Simulation summary

With r2SCAN, we obtain for tetragonal PrCr2Si2C in P4/mmm a ratio of the second-largest to the largest principal plasma energy of 1, a solar absorptance of a flat surface of 48 %, a visible light transmittance of a film 200 nm thick of 0.00 %, a Q_LSP (−ε′/ε″) at 555 nm of 0.00, a 555 nm reflectivity of 48 % and a difference in %R between polarizations (λ = 555 nm) of 1 points.
Calculations on ZrTe in P-6m2 with r2SCAN+rVV10 (remark: only rough, in a semimetal) yield a ratio of the second-largest to the largest principal plasma energy of 0.79.
With r2SCAN, we obtain for tetragonal Nb3Si in I-4 a ratio of the second-largest to the largest principal plasma energy of 1, a solar absorptance of a flat surface of 39 %, a visible light transmittance of a film 10 nm thick of 18.6 %, a Q_LSP (−ε′/ε″) at 555 nm of 0.00, a 555 nm reflectivity of 56 % and a difference in %R between polarizations (λ = 555 nm) of 1 points.
With r2SCAN+D4, we obtain for rhombohedral Ag3Al4 in R-3m a ratio of the second-largest to the largest principal plasma energy of 1, a solar absorptance of a flat surface of 21 % and a difference in %R between polarizations (λ = 1064 nm) of 22 points.
With r2SCAN, we obtain for tetragonal Ti2Ta2In in I4/mmm a ratio of the second-largest to the largest principal plasma energy of 1, a solar absorptance of a flat surface of 42 %, a visible light transmittance of a film 200 nm thick of 0.00 %, a Q_LSP (−ε′/ε″) at 555 nm of 0.10, a 555 nm reflectivity of 51 % and a difference in %R between polarizations (λ = 555 nm) of 4 points.
Calculations on orthorhombic Mg9Ag11In4 in Cmmm with r2SCAN yield a ratio of the second-largest to the largest principal plasma energy of 0.87, a solar absorptance of a flat surface of 21 %, a visible light transmittance of a film 10 nm thick of 20 %, a Q_LSP (−ε′/ε″) at 633 nm of 1.06, a 633 nm reflectivity of 77 % and a difference in %R between polarizations (λ = 633 nm) of 5 points.
With r2SCAN+rVV10, we obtain for hexagonal CaPdIn in P-62m a ratio of the second-largest to the largest principal plasma energy of 1, a solar absorptance of a flat surface of 33 %, a visible light transmittance of a film 10 nm thick of 43 %, a Q_LSP (−ε′/ε″) at 1550 nm of 0.88, a 1550 nm reflectivity of 81 % and a difference in %R between polarizations (λ = 1550 nm) of 0 points.
Calculations on monoclinic PaZrTc2 in P21/m with r2SCAN yield a ratio of the second-largest to the largest principal plasma energy of 0.89, a solar absorptance of a flat surface of 37 %, a visible light transmittance of a film 200 nm thick of 0.00 %, a Q_LSP (−ε′/ε″) at 555 nm of 0.00, a 555 nm reflectivity of 62 % and a difference in %R between polarizations (λ = 555 nm) of 6 points.
With r2SCAN+rVV10, we obtain for hexagonal Ti4C3S in P63/mmc a ratio of the second-largest to the largest principal plasma energy of 0.98, a solar absorptance of a flat surface of 47 %, a visible light transmittance of a film 10 nm thick of 34 %, a Q_LSP (−ε′/ε″) at 1550 nm of 0.00, a 1550 nm reflectivity of 64 % and a difference in %R between polarizations (λ = 1550 nm) of 1 points.
Calculations on Pd13Te2 in C2/m with r2SCAN yield a ratio of the second-largest to the largest principal plasma energy of 0.92, a solar absorptance of a flat surface of 32 %, a visible light transmittance of a film 10 nm thick of 26 %, a Q_LSP (−ε′/ε″) at 633 nm of 0.57, a 633 nm reflectivity of 66 % and a difference in %R between polarizations (λ = 633 nm) of 5 points.
With r2SCAN, we obtain for monoclinic Zr2NiGe2 in C2/m a ratio of the second-largest to the largest principal plasma energy of 0.91, a solar absorptance of a flat surface of 48 %, a visible light transmittance of a film 10 nm thick of 25 %, a Q_LSP (−ε′/ε″) at 633 nm of 0.00, a 633 nm reflectivity of 52 % and a difference in %R between polarizations (λ = 633 nm) of 4 points.
With r2SCAN, we obtain for Pd32Ga3Te9 in R3 a ratio of the second-largest to the largest principal plasma energy of 1, a solar absorptance of a flat surface of 40 %, a visible light transmittance of a film 10 nm thick of 30 %, a Q_LSP (−ε′/ε″) at 633 nm of 0.23, a 633 nm reflectivity of 55 % and a difference in %R between polarizations (λ = 633 nm) of 3 points.
Calculations on orthorhombic Sr2Ga3Sn in Fmmm with r2SCAN yield a ratio of the second-largest to the largest principal plasma energy of 0.98, a solar absorptance of a flat surface of 55 %, a visible light transmittance of a film 200 nm thick of 0.00 %, a Q_LSP (−ε′/ε″) at 555 nm of 0.06, a 555 nm reflectivity of 53 % and a difference in %R between polarizations (λ = 555 nm) of 29 points.
Calculations on tetragonal ZnSnBi2 in I-42d with r2SCAN+rVV10 (remark: only rough, in a semimetal) yield a ratio of the second-largest to the largest principal plasma energy of 1.
Calculations on trigonal Fe7Ni2 in P-3m1 with r2SCAN yield a ratio of the second-largest to the largest principal plasma energy of 0.96, a solar absorptance of a flat surface of 34 %, a visible light transmittance of a film 10 nm thick of 24 %, a Q_LSP (−ε′/ε″) at 633 nm of 0.40, a 633 nm reflectivity of 62 % and a difference in %R between polarizations (λ = 633 nm) of 2 points.
With r2SCAN, we obtain for tetragonal BaRh2Ga2 in I4/mmm a ratio of the second-largest to the largest principal plasma energy of 0.99, a solar absorptance of a flat surface of 43 %, a visible light transmittance of a film 10 nm thick of 31 %, a Q_LSP (−ε′/ε″) at 633 nm of 0.24, a 633 nm reflectivity of 55 % and a difference in %R between polarizations (λ = 633 nm) of 22 points.
With r2SCAN, we obtain for C15 TaV2 a ratio of the second-largest to the largest principal plasma energy of 1, a solar absorptance of a flat surface of 38 %, a visible light transmittance of a film 200 nm thick of 0.00 %, a Q_LSP (−ε′/ε″) at 555 nm of 0.00, a 555 nm reflectivity of 63 % and a difference in %R between polarizations (λ = 555 nm) of 0 points.
With r2SCAN, we obtain for NdAu6Si2 in P4/mmm a ratio of the second-largest to the largest principal plasma energy of 0.94, a solar absorptance of a flat surface of 36 %, a visible light transmittance of a film 10 nm thick of 30 %, a Q_LSP (−ε′/ε″) at 633 nm of 0.43, a 633 nm reflectivity of 58 % and a difference in %R between polarizations (λ = 633 nm) of 9 points.
Calculations on hexagonal Li2Ni12P7 in P-6 with r2SCAN+rVV10 yield a ratio of the second-largest to the largest principal plasma energy of 0.67, a solar absorptance of a flat surface of 42 %, a visible light transmittance of a film 10 nm thick of 28 %, a Q_LSP (−ε′/ε″) at 633 nm of 0.11, a 633 nm reflectivity of 54 % and a difference in %R between polarizations (λ = 633 nm) of 12 points.
Calculations on cubic Pd6CuTe in Fm-3m with r2SCAN yield a ratio of the second-largest to the largest principal plasma energy of 1, a solar absorptance of a flat surface of 38 %, a visible light transmittance of a film 10 nm thick of 22 %, a Q_LSP (−ε′/ε″) at 633 nm of 0.15, a 633 nm reflectivity of 57 % and a difference in %R between polarizations (λ = 633 nm) of 0 points.
With r2SCAN+rVV10, we obtain for Sc2NiSi in P21/m a ratio of the second-largest to the largest principal plasma energy of 0.51, a solar absorptance of a flat surface of 44 %, a visible light transmittance of a film 10 nm thick of 27 %, a Q_LSP (−ε′/ε″) at 633 nm of 0.10, a 633 nm reflectivity of 54 % and a difference in %R between polarizations (λ = 633 nm) of 4 points.
Calculations on orthorhombic Sc4O in Cmce with r2SCAN+rVV10 yield a ratio of the second-largest to the largest principal plasma energy of 0.86, a solar absorptance of a flat surface of 51 %, a visible light transmittance of a film 10 nm thick of 34 %, a Q_LSP (−ε′/ε″) at 633 nm of 0.00, a 633 nm reflectivity of 49 % and a difference in %R between polarizations (λ = 633 nm) of 6 points.
With r2SCAN, we obtain for monoclinic Ti5NbC3 in C2/m a ratio of the second-largest to the largest principal plasma energy of 0.93, a solar absorptance of a flat surface of 50 %, a visible light transmittance of a film 10 nm thick of 28 %, a Q_LSP (−ε′/ε″) at 633 nm of 0.00, a 633 nm reflectivity of 44 % and a difference in %R between polarizations (λ = 633 nm) of 11 points.
With r2SCAN, we obtain for V5Ge2B in I4/mcm a ratio of the second-largest to the largest principal plasma energy of 0.94, a solar absorptance of a flat surface of 41 %, a visible light transmittance of a film 10 nm thick of 24 %, a Q_LSP (−ε′/ε″) at 633 nm of 0.15, a 633 nm reflectivity of 57 % and a difference in %R between polarizations (λ = 633 nm) of 5 points.